trigonal GaIn2SeS3 [P3m1] (P = 6 GPa) was studied in DFT (PBE), where its DOS within ~0.2 eV of E_F equals 0.456 states/eV per atom.

Within DFT (PBE), orthorhombic SnGaCuAg5 [Pmm2] (P = 2.5 GPa) is found to have a DOS within ~0.2 eV of E_F of 0.269 states/eV per atom.

tetragonal Ru2GdGe2 [I4/mmm] was studied in r2SCAN+rVV10, where its DOS within ~0.2 eV of E_F equals 0.510 states/eV per atom, its spin polarisation in the vicinity of the Fermi level equals -4.62 % and its largest atomic spin magnetic moment equals 6.832 μB.

tetragonal AgNb [P4/nmm] was studied in PW91, where its DOS within ~0.2 eV of E_F equals 0.833 states/eV per atom.

Within DFT (PBEsol), Hf2ZrWC4 [C2/m] (-0.5% biaxial strain in the (100) plane) is found to have a DOS within ~0.2 eV of E_F of 0.291 states/eV per atom, an energy relative to the unstrained structure of 1.117 meV per atom and an average in-plane stress (tensile positive) of -2.899 GPa.

Within DFT-LDA, Be2Hf2AlSb [P-6m2] (+0.8% biaxial strain in the (0001) plane) is found to have a DOS within ~0.2 eV of E_F of 0.180 states/eV per atom, an energy relative to the unstrained structure of 1.449 meV per atom and an average in-plane stress (tensile positive) of 1.881 GPa.

IrCuAl2 [P4mm] was studied in revTPSS, where its DOS within ~0.2 eV of E_F equals 0.405 states/eV per atom and its mean Fermi speed equals 4.259 10⁵ m/s.

Within DFT (PBEsol), IrAgCd4Al2 [R3m] (on the lattice of IrAgCd4In2) is found to have a DOS within ~0.2 eV of E_F of 0.362 states/eV per atom.

Within r2SCAN+rVV10, WPtS4 [P2/m] (on the lattice of WPtSe4) is found to have a DOS within ~0.2 eV of E_F of 0.450 states/eV per atom.

Within DFT (PBEsol), monoclinic Ni2CoPtSi4 [Pm] (cell parameters taken from PtPdNi2Si4) is found to have a DOS within ~0.2 eV of E_F of 0.302 states/eV per atom.

Within r2SCAN meta-GGA, monoclinic AlMg [P2/m] (+1% axial strain along [001] at fixed cross-section) is found to have a DOS within ~0.2 eV of E_F of 0.425 states/eV per atom.

Within RPBE, V2Se5 [I4/mmm] is found to have a DOS within ~0.2 eV of E_F of 0.737 states/eV per atom.

Within PBE+D3(BJ), trigonal Hf2SSe2Te [P3m1] (remark: doubtful) is found to have a DOS within ~0.2 eV of E_F of 0.197 states/eV per atom.

Within DFT (PBEsol), PtAl7 [Pmmm] is found to have a DOS within ~0.2 eV of E_F of 0.334 states/eV per atom.

Within PBE+D3(BJ), NbReS2Se2 [R3m] (at 1 GPa) is found to have a DOS within ~0.2 eV of E_F of 0.550 states/eV per atom.

HfZrTiN3 [Imm2] (+1.5% biaxial strain in the (001) plane, other dimensions held) was studied in rev-vdW-DF2, where its DOS within ~0.2 eV of E_F equals 0.404 states/eV per atom, its energy relative to the unstrained structure equals 9.666 meV per atom and its average in-plane stress (tensile positive) equals 8.857 GPa.

Within DFT-LDA, tetragonal Nb2Ta2CN3 [I4/mmm] (P = 10 GPa) is found to have a DOS within ~0.2 eV of E_F of 0.438 states/eV per atom.

Within AM05, Ni2VSb [Fm-3m] (on the lattice of Ni2MnSb) is found to have a DOS within ~0.2 eV of E_F of 1.042 states/eV per atom, a mean Fermi speed of 2.006 10⁵ m/s, a spin polarisation in the vicinity of the Fermi level of 59.82 % and a largest atomic spin magnetic moment of 1.343 μB.

Within DFT (PBE), tetragonal VPbO2S [P4/mmm] (P = 3 GPa) is found to have a DOS within ~0.2 eV of E_F of 0.321 states/eV per atom, a spin polarisation in the vicinity of the Fermi level of 76.56 % and a largest atomic spin magnetic moment of 1.038 μB.

CoCu2 [P-3m1] was studied in r2SCAN meta-GGA, where its DOS within ~0.2 eV of E_F equals 0.546 states/eV per atom, its mean Fermi speed equals 5.281 10⁵ m/s, its spin polarisation in the vicinity of the Fermi level equals -50.49 % and its largest atomic spin magnetic moment equals 1.849 μB.

Within WC, hexagonal Ni4GeSn [P-6m2] (P = 7.5 GPa) is found to have a DOS within ~0.2 eV of E_F of 0.586 states/eV per atom.

NaCl-type LuS was studied in DFT (PBEsol), where its DOS within ~0.2 eV of E_F equals 0.411 states/eV per atom and its mean Fermi speed equals 9.543 10⁵ m/s.

Within AM05, rutile-type IrO2 is found to have a DOS within ~0.2 eV of E_F of 0.475 states/eV per atom.

orthorhombic Ru2SrBaO6 [Amm2] was studied in DFT-LDA, where its DOS within ~0.2 eV of E_F equals 0.595 states/eV per atom.